First-principles data

Formula  Case  Theory  Remark  Result
a-SiO2 (4.1 OH/nm²)  surface O atom (bonded to Si, and to Si of the adsorbate; 0.5 Å below the adsorbate-free surface's top heavy atom) beside the adsorbed product of the step O-H* + Si(nPr)(OMe)3 → O-Si(nPr)(OMe)2* + MeOH, adsorption density 0.69 nm⁻²  HSE06 ΔSCF on r2SCAN+rVV10 geometries  its lab check passed, but had no case like this; one small patch, and a learned potential made the glass; the surface is metastable, as it has a lower form; the product may have lower forms  O 1s XPS peak position on a binding-energy scale zeroed at the adsorbate-free surface's vacuum level and calibrated with one measured line 538.24 eV; XPS chemical shift of O 1s from the substrate component 0.07 eV
pristine Ru(0001)  O atom (in Cl3OW; bonded to W, and to Ru of the surface) of reacted WOCl4 (split into Cl3OW (on Ru) and Cl (on Ru)), adsorption density 0.99 nm⁻²  PBEsol ΔSCF on r2SCAN+rVV10 geometries  its lab check passed, but had no case like this; other products may be lower  O 1s binding energy (referenced to the Fermi level, calibrated to one measured line) 530.49 eV
Mo(110) with half a monolayer of O adsorbed at three-fold hollows in a (2×1) pattern  O atom (bonded to C, and to 2 Mo of the surface) of intact adsorbed tricarbonyl(1,3-cyclohexadiene)ruthenium, adsorption density 0.89 nm⁻²  RPBE ΔSCF on r2SCAN+rVV10 geometries  its lab check passed, but had no case like this; at best metastable, as a reacted form is lower  O 1s binding energy (referenced to the Fermi level, calibrated to one measured line) 531.44 eV
hydroxyl-covered monoclinic ZrO2(-111) with a bridging OH density of 4.5 × 10¹⁴ cm⁻²  surface O atom (bonded to Zr, and to Hf of the adsorbate; accepting an H bond from O; 0.3 Å above the adsorbate-free surface's top heavy atom) beside the adsorbed product of the step O-Hf(C5H5)(NMe2)2* + H2O → O-Hf(C5H5)(NMe2)(OH)* + HNMe2 (earlier: HfCp(NMe2)3 binds at O-H and loses NMe2 as HNMe2), adsorption density 0.75 nm⁻²  HSE06 ΔSCF on r2SCAN+rVV10 geometries  its lab check passed, but had no case like this; the product may have lower forms  O 1s XPS peak position on a binding-energy scale zeroed at the adsorbate-free surface's vacuum level and calibrated with one measured line 534.17 eV; XPS chemical shift of O 1s from the substrate component -0.46 eV
clean α-Al2O3(0001) slab  O atom (bonded to H and C, and to Al of the surface) of intact adsorbed EtOH, adsorption density 0.73 nm⁻²  r2SCAN ΔSCF on r2SCAN+rVV10 geometries  -  O 1s XPS peak position on a binding-energy scale zeroed at the adsorbate-free surface's vacuum level and calibrated with one measured line 539.88 eV; XPS chemical shift of O 1s from the substrate component 4.54 eV; initial-state term of ΔE_B(O 1s) relative to the substrate line 3.45 eV; core-hole screening contribution to the O 1s BE shift relative to the substrate signal 1.09 eV
pristine Al(111)  O atom (bonded to C, and to Al of the surface; accepting an H bond from O) of intact adsorbed acetylacetone (enol), adsorption density 0.91 nm⁻²  RPBE ΔSCF on r2SCAN+rVV10 geometries  its lab check passed, but had no case like this  O 1s binding energy (referenced to the Fermi level, calibrated to one measured line) 531.36 eV
hydroxyl-covered monoclinic HfO2(001) with a bridging OH density of 7.6 × 10¹⁴ cm⁻²  surface O atom (bonded to H and 2 Hf; accepting an H bond from O, donating an H bond to O; 0.2 Å below the adsorbate-free surface's top heavy atom) beside reacted acetic acid (split into C2H3O2 (on Hf) and H (on O)), adsorption density 0.95 nm⁻²  PBEsol ΔSCF on r2SCAN+rVV10 geometries  its lab check passed, but had no case like this; other products may be lower  O 1s XPS peak position on a binding-energy scale zeroed at the adsorbate-free surface's vacuum level and calibrated with one measured line 536.46 eV; XPS chemical shift of O 1s from the substrate component 1.05 eV
amorphous InGaZnO4 with 6.9 OH per nm²  surface O atom (bonded to Zn and Ga, and to Ga of the adsorbate; 0.6 Å below the adsorbate-free surface's top heavy atom) beside the adsorbed product of the step O-GaEt2* + H2O → O-GaEt(OH)* + C2H6 (earlier: GaEt3 binds at O-H and loses Et as C2H6), coverage 0.86 per nm²  PBEsol ΔSCF on r2SCAN+rVV10 geometries  its lab check passed, but had no case like this; one small patch, and a learned potential made the glass; the surface is metastable, as it has a lower form; the product may have lower forms  O 1s XPS peak position on a binding-energy scale zeroed at the adsorbate-free surface's vacuum level and calibrated with one measured line 535.19 eV; XPS chemical shift of O 1s from the substrate component 0.55 eV
gaseous (hexafluoroacetylacetonato)(vinyltrimethylsilane)copper (Cu(hfac)(vtms))  O atom (bonded to C and Cu; one of 2 alike), free molecule  HSE06 ΔSCF on r2SCAN+rVV10 geometries  its lab check passed, but lacked some of these elements  binding energy E_b of the oxygen 1s level with respect to the vacuum level on a scale anchored to one measured peak 538.04 eV; shift in O 1s core ionisation energy relative to oxygen attached to 2 H in H2O gas -1.86 eV
amorphous Si3N4 with 4.3 NH2 and 4.3 NH per nm²  O atom (in C9H10O2Ru; bonded to C, and to Si of the surface) of reacted RuCpEt(CO)2 (inserted into a surface Si-N bond), coverage 0.86 per nm²  HSE06 ΔSCF on r2SCAN+rVV10 geometries  its lab check passed, but had no case like this; one small patch, and a learned potential made the glass; the surface is metastable, as it has a lower form; other products may be lower  O 1s XPS peak position on a binding-energy scale zeroed at the adsorbate-free surface's vacuum level and calibrated with one measured line 535.98 eV
clean RuO2(110) surface  surface O atom (bonded to 3 Ru; 1.2 Å below the surface's top heavy atom; one of 12 alike)  r2SCAN ΔSCF on r2SCAN+rVV10 geometries  -  O 1s binding energy (referenced to the Fermi level, calibrated to one measured line) 529.59 eV; XPS chemical shift of O 1s from the substrate component 0.22 eV; initial-state term of ΔE_B(O 1s) relative to the substrate line 0.23 eV; core-hole screening contribution to the O 1s BE shift relative to the substrate signal -0.01 eV
hydroxylated wurtzite ZnO(0001) surface with 5.6 OH per nm² in bridge sites  surface O atom (bonded to H and Zn, and to Ga of the adsorbate; donating an H bond to O; 0.4 Å above the adsorbate-free surface's top heavy atom) beside the adsorbed product of the step O-H* + GaMe3 → O-GaMe2* + CH4, adsorption density 0.92 nm⁻²  PBEsol ΔSCF on r2SCAN+rVV10 geometries  its lab check passed, but had no case like this; the slab has an unscreened polarization field; the slab's own field lowers the top's lines by roughly 0.2 eV against the substrate's; the product may have lower forms  O 1s XPS peak position on a binding-energy scale zeroed at the adsorbate-free surface's vacuum level and calibrated with one measured line 534.49 eV; XPS chemical shift of O 1s from the substrate component 0.96 eV
amorphous HfO2 film with Ti3AlC(001) top and bottom electrodes  O atom (bonded to 4 Hf at 2.09 to 2.55 Å and 1 Ti at 2.42 Å; 2.4 Å into the amorphous HfO2 from the electrode's outer plane) in a stack  r2SCAN ΔSCF  atoms' shifts narrowly missed their lab check; one small model of the interface; the stack's own moments are left out; the oxide's binding energies are probably too high  O 1s binding energy relative to the Fermi level, calibrated to one measured line 532.17 eV
bare AlN(10-10)  O atom (in C2H5O; bonded to C, and to Al of the surface) of reacted EtOH (split into C2H5O (on Al) and H (on N)), coverage 1.08 per nm²  PBEsol ΔSCF on r2SCAN+rVV10 geometries  its lab check passed, but had no case like this; other products may be lower  O 1s XPS peak position on a binding-energy scale zeroed at the adsorbate-free surface's vacuum level and calibrated with one measured line 535.71 eV
(010)-oriented monoclinic HfO2 between two (001)-oriented TiN electrodes with O added at an areal density of 3.7 nm⁻²  added O atom (bonded to 2 Ti at 1.94 to 2.03 Å and 1 Hf at 1.99 Å; 1.7 Å into the monoclinic HfO2(010) from the electrode's outer plane) at interstitial O (1.7 Å into the monoclinic HfO2(010) from the electrode's outer plane) in a stack  LAK ΔSCF on r2SCAN geometries  atoms' shifts narrowly missed their lab check; one small model of the interface; includes a wider rearrangement of the stack; the oxide's binding energies are probably too high  O 1s binding energy relative to the Fermi level, calibrated to one measured line 529.99 eV
pristine Ir(111)  O atom (bonded to C, and to Ir of the surface) of intact adsorbed CF3COOH, adsorption density 0.98 nm⁻²  PBEsol ΔSCF on r2SCAN+rVV10 geometries  its lab check passed, but had no case like this  O 1s binding energy (referenced to the Fermi level, calibrated to one measured line) 530.47 eV
bare TiN(100)  O atom (in O3Ru; bonded to Ru, and to Ti of the surface; one of 3 alike) of the adsorbed product of the step RuO4 → RuO3* + O*, coverage 0.86 per nm²  RPBE ΔSCF on r2SCAN+rVV10 geometries  its lab check passed, but had no case like this; may be in another magnetic state; the product may have lower forms  O 1s binding energy (referenced to the Fermi level, calibrated to one measured line) 529.39 eV
clean RuAl(110) surface  O atom (bonded to C and Al, and to Al of the surface) of intact adsorbed AlMe2(OiPr), adsorption density 1.00 nm⁻²  r2SCAN ΔSCF on r2SCAN+rVV10 geometries  its lab check passed, but had no case like this; at best metastable, as a reacted form is lower  O 1s binding energy (referenced to the Fermi level, calibrated to one measured line) 531.53 eV
a-HfO2 between two W(110) contacts (6.2 extra O/nm²)  O atom (bonded to 3 W at 2.09 to 2.15 Å and 1 Hf at 2.25 Å; 1.4 Å outside the electrode's outer plane) in a stack  r2SCAN ΔSCF  atoms' shifts narrowly missed their lab check; one small model of the interface; the stack has a lower, rebuilt form; the oxide's binding energies are probably too high  O 1s binding energy relative to the Fermi level, calibrated to one measured line 531.21 eV
TiN(111)–orthorhombic Hf0.5Zr0.5O2–TiN(111) sandwich structure with its oxygen content raised by 5.6 atoms/nm²  O atom (bonded to 3 Ti at 2.05 to 2.36 Å and 1 Hf at 2.08 Å; 2.1 Å from the defect's centre; 1.3 Å outside the electrode's outer plane that the polarization points towards) at interstitial H (2.5 Å into the orthorhombic Hf0.5Zr0.5O2 from the electrode's outer plane that the polarization points towards) in a stack  r2SCAN ΔSCF  atoms' shifts narrowly missed their lab check; one small model of the interface; the oxide has a head-to-head domain wall; the oxide's binding energies are probably too high  O 1s binding energy relative to the Fermi level, calibrated to one measured line 531.44 eV
amorphous Si2N2O with 1.7 NH2, 3.4 OH and 3.4 NH per nm²  surface O atom (bonded to H and Si; 0.4 Å below the surface's top heavy atom)  HSE06 ΔSCF on r2SCAN+rVV10 geometries  its lab check passed, but had no case like this; one small patch, and a learned potential made the glass; the surface is metastable, as it has a lower form  binding energy E_b of the oxygen 1s level with respect to the vacuum level on a scale anchored to one measured peak 537.95 eV; XPS chemical shift of O 1s from the substrate component 1.63 eV
Si(100)-(2×1), with one OH and one H on each dimer, and every OH on the same side of the row  surface O atom (bonded to Si, and to Zr of the adsorbate; level with the adsorbate-free surface's top heavy atom) beside reacted Zr(NMe2)4 (turned into C8H25N4Zr (with H from the slab, on O)), coverage 0.85 per nm²  r2SCAN ΔSCF on r2SCAN+rVV10 geometries  its lab check passed, but had no case like this; other products may be lower  O 1s XPS peak position on a binding-energy scale zeroed at the adsorbate-free surface's vacuum level and calibrated with one measured line 534.91 eV
bare CoSi2(111), ending in a Si-Co-Si trilayer  O atom (bonded to H and C; donating an H bond to O) of intact adsorbed acetylacetone (enol), coverage 0.91 per nm²  PBEsol ΔSCF on r2SCAN+rVV10 geometries  its lab check passed, but had no case like this  O 1s binding energy (referenced to the Fermi level, calibrated to one measured line) 532.91 eV
gaseous tetracarbonylnickel (Ni(CO)4)  O atom (bonded to C; one of 4 alike), free molecule  r2SCAN ΔSCF on r2SCAN+rVV10 geometries  its lab check passed, but lacked some of these elements  binding energy E_b of the oxygen 1s level with respect to the vacuum level on a scale anchored to one measured peak 540.29 eV; shift in O 1s core ionisation energy relative to oxygen attached to 2 H in H2O gas 0.39 eV; O 1s CLS in the initial-state approximation, relative to O bonded to 2 H in an isolated H2O molecule 2.55 eV; screening contribution to the O 1s binding energy shift with respect to O bound to 2 H atoms in gaseous H2O -2.16 eV